## BHF2 on Mo(110)
RPBE//rev-vdW-DF2 results
remark: the same calculation in rev-vdW-DF2 missed its lab check
energy of adsorption (negative = exothermic): -0.53 eV
formation energy E_f with respect to gaseous HF, BH3 and H2: -3.25 eV

## CoCp(CO)2 adsorbed on α-cristobalite SiO2(101) with 4.9 single silanols per nm², undissociated, 0.61 molecules/nm²
rev-vdW-DF2//r2SCAN+rVV10 results
remark: the same calculation in r2SCAN+rVV10 missed its lab check
adsorption energy, defined as E(adsorbate/surface) − E(surface) − E(free adsorbate): -0.73 eV

## CO adsorbed on AlN(0001) with NH2 on 3/4 of the top Al atoms and NH3 on the remaining 1/4, undissociated, 1.00 molecules/nm²
rev-vdW-DF2//r2SCAN+rVV10 results
remark: not checked against measurements; the slab has an unscreened polarization field
adsorption energy, defined as E(adsorbate/surface) − E(surface) − E(free adsorbate): -0.12 eV

## Sn(NMe2)4 adsorbed on hydroxylated monoclinic HfO2(-111), with 2.3 terminal OH, 2.3 bridging OH and 2.3 H2O per nm², undissociated, 0.76 molecules/nm²
ωB97M-V//r2SCAN+rVV10 results
remark: not checked against measurements; at best metastable, as a reacted form is lower in r2SCAN+rVV10; a bond of the surface opens
adsorption energy, defined as E(adsorbate/surface) − E(surface) − E(free adsorbate): -1.63 eV

## Al(Me-amd)Cl2* on mixed Al/Ir-terminated IrAl(110), Me-amd: N,N'-dimethylacetamidinate
RPBE//rev-vdW-DF2 results
remark: the same calculation in rev-vdW-DF2 missed its lab check
energy of adsorption (negative = exothermic): -0.21 eV
energy of formation from Al(s), CH4(g), NH3(g), HCl(g) and H2(g): 1.79 eV

## PH3 on the bare surface of amorphous InGaZnO4, undissociated, 0.86 molecules/nm²
HSE06-D3//r2SCAN+rVV10 results
remark: not checked against measurements; one small patch, and a learned potential made the glass
adsorption energy, defined as E(adsorbate/surface) − E(surface) − E(free adsorbate): -1.18 eV

## ZrCl4 adsorbed on GaN(0001) with NH2 on 3/4 of the top Ga atoms and NH3 on the remaining 1/4, undissociated, 0.95 molecules/nm²
RPBE-D3//r2SCAN+rVV10 results
remark: not checked against measurements; the slab has an unscreened polarization field
adsorption energy, defined as E(adsorbate/surface) − E(surface) − E(free adsorbate): -1.39 eV

## H2O on the Si(100)-(2×1):Cl surface, one Cl on every dimer atom, undissociated, 0.85 molecules/nm²
HSE06-D3//r2SCAN+rVV10 results
remark: not checked against measurements
adsorption energy, defined as E(adsorbate/surface) − E(surface) − E(free adsorbate): -0.32 eV

## Al(C2H5)Cl2 adsorbed on the Al-terminated θ-CuAl2(001) surface
optB88-vdW//rev-vdW-DF2 results
remark: the same calculation in rev-vdW-DF2 missed its lab check
energy of adsorption (negative = exothermic): -1.77 eV
formation energy taking Al(s), CH4(g), HCl(g) and H2(g) as the reference states: -2.78 eV

## CH3C(CH2)CH3 on Ru(0001)
r2SCAN+rVV10//rev-vdW-DF2 results
remark: the same calculation in rev-vdW-DF2 missed its lab check
energy of adsorption (negative = exothermic): -1.80 eV
energy of formation from CH4(g) and H2(g): 1.90 eV

## SiClI3(ads) on Si-terminated WSi2(112), tetragonal phase
rev-vdW-DF2 results
remark: this method missed its lab check; an adsorbate has partly split
energy of adsorption (negative = exothermic): -1.22 eV
formation energy with HCl(g), SiH4(g), HI(g) and H2(g) as reference species: -3.97 eV

## H2/β-Ga2O3(010) (clean surface), undissociated, 0.73 molecules/nm²
r2SCAN+rVV10 results
remark: the surface is metastable, as it has a lower form; at best metastable, as a reacted form is lower in r2SCAN+rVV10
adsorption energy, defined as E(adsorbate/surface) − E(surface) − E(free adsorbate): -0.26 eV